Formula	Space group	System	Theory	Remark	Result
HgPb3Se3Te	R3m	-	optPBE-vdW	-	atomic volume 33 Å³/atom
Al1 Ga1 Sb2	R3m, rhombohedral	-	PET-OMAD-S (machine-learned potential)	without LO-TO splitting	highest Γ-point phonon frequency 323 1/cm
CdZnSSe	P-4m2	-	PBEsol	doubtful	static dielectric constant 10
Au1 Pd1 Si2 Sr1	I-4m2, tetragonal	uniaxial strain ε = -2.4% along [110]	r2SCAN+SOC	-	N(E) within ~0.2 eV of E_F 0.422 states/eV per atom; strain energy E_s 3.296 meV per atom; longitudinal stress in uniaxial tension (+) or compression (−) -2.434 GPa